DFT results

CdNa₂O₄Sn (space group Pmn2₁, #31) / r2SCAN+rVV10 / density: 4.55 g/cm³ / energy above competing phases: 174 meV/atom / cohesive energy: 3.95 eV/atom
MgPtSn (space group R3̄m, #166) / r2SCAN / density: 8.95 g/cm³ / energy above competing phases: 36 meV/atom / cohesive energy: 4.25 eV/atom / states at Fermi level: 0.30 per eV per atom
Cl₂FRbSn (space group Cm, #8) / r2SCAN / density: 3.44 g/cm³ / energy above competing phases: 34 meV/atom / cohesive energy: 3.46 eV/atom
MoSe (space group P63/m) / r2SCAN+rVV10 / density: 6.38 g/cm³ / energy above competing phases: 94 meV/atom / cohesive energy: 4.82 eV/atom / states at Fermi level: 0.54 per eV per atom
sodium antimonate (space group P2/m, #10) / r2SCAN / density: 5.06 g/cm³ / energy above competing phases: 183 meV/atom; vs experimental value: NaSbO3 (R-3): density = 4.8 g/cm³ (powder, commercial grade, about 95% pure)
2H-MoTe2 (space group P63/mmc) / r2SCAN+D4 / density: 7.51 g/cm³ / energy above competing phases: -80 meV/atom; vs experimental value: density = 7.7 g/cm³ (hexagonal, 298 K)
AsCd₂FO₄ (space group C2/c, #15) / r2SCAN / density: 5.59 g/cm³ / energy above competing phases: -36 meV/atom / cohesive energy: 3.82 eV/atom
CuHf₄P (space group P4/mcc, #124) / r2SCAN+rVV10 / density: 12.52 g/cm³ / energy above competing phases: 53 meV/atom / cohesive energy: 6.33 eV/atom / states at Fermi level: 0.77 per eV per atom
GaNi₂Zn (space group Fm3̄m, #225) / r2SCAN / density: 8.94 g/cm³ / energy above competing phases: 3 meV/atom / cohesive energy: 3.74 eV/atom / states at Fermi level: 0.50 per eV per atom
BCaNNi (space group P4/nmm, #129) / r2SCAN+rVV10 / density: 4.44 g/cm³ / energy above competing phases: -68 meV/atom / cohesive energy: 5.57 eV/atom / states at Fermi level: 0.12 per eV per atom; vs experimental value: density = 4.309 g/cm³ (tetragonal, from X-ray cell)
ZrTiO4 (space group Pc) / r2SCAN / density: 5.23 g/cm³ / energy above competing phases: 8 meV/atom / cohesive energy: 7.15 eV/atom; vs experimental value: ZrTiO4 (orthorhombic, Pbcn): density = 5.15 g/cm³ (theoretical density from unit cell)
NNaOTi (space group Pmmn, #59) / r2SCAN / density: 3.19 g/cm³ / cohesive energy: 5.43 eV/atom
BO₂SeY (space group Cmc2₁, #36) / r2SCAN / density: 3.60 g/cm³ / energy above competing phases: -2 meV/atom / cohesive energy: 6.42 eV/atom
Ta2Os (space group I4/mmm) / r2SCAN / density: 18.41 g/cm³ / energy above competing phases: 24 meV/atom / cohesive energy: 8.36 eV/atom / states at Fermi level: 0.58 per eV per atom
ammonium bromide phase IV / r2SCAN+rVV10 / density: 2.57 g/cm³ / energy above competing phases: -97 meV/atom / cohesive energy: 3.20 eV/atom; vs experimental value: NH4Br (solid, Pm-3m): density = 2.429 g/cm³ (298 K, cubic)
YbPdH3 (space group Pm-3m) / r2SCAN / density: 9.32 g/cm³ / energy above competing phases: 12 meV/atom / cohesive energy: 3.19 eV/atom / states at Fermi level: 0.26 per eV per atom
FeRbSe₂ (space group C2/c, #15) / r2SCAN+rVV10 / density: 4.28 g/cm³ / energy above competing phases: -57 meV/atom / cohesive energy: 3.72 eV/atom
AuF₆HfRb₃ (space group P4/mbm, #127) / r2SCAN / density: 5.08 g/cm³ / energy above competing phases: 85 meV/atom / cohesive energy: 4.59 eV/atom
TaMoB4 (space group P6/mmm) / r2SCAN / density: 9.93 g/cm³ / cohesive energy: 6.87 eV/atom / states at Fermi level: 0.36 per eV per atom
AgF (space group I-4m2) / r2SCAN / density: 7.16 g/cm³ / cohesive energy: 2.99 eV/atom; vs experimental value: AgF (Fm-3m): cohesive energy = 136 kcal/mol (six-coordinate structure); AgF (rock salt (B1), Fm-3m): density = 7.076 g/cm³
AsGa₃S₃ (space group Pc, #7) / r2SCAN / density: 4.00 g/cm³ / energy above competing phases: 7 meV/atom / cohesive energy: 3.60 eV/atom
BrNZn₂ (space group I4̄2d, #122) / r2SCAN / density: 5.28 g/cm³ / energy above competing phases: 18 meV/atom / cohesive energy: 2.76 eV/atom
GeH₄N₂ (space group Pbcn, #60) / r2SCAN+rVV10 / density: 2.63 g/cm³ / energy above competing phases: 69 meV/atom / cohesive energy: 3.53 eV/atom
AsSeTh (space group P4/nmm, #129) / r2SCAN+rVV10 / density: 8.86 g/cm³ / energy above competing phases: 7 meV/atom / cohesive energy: 5.70 eV/atom / states at Fermi level: 0.33 per eV per atom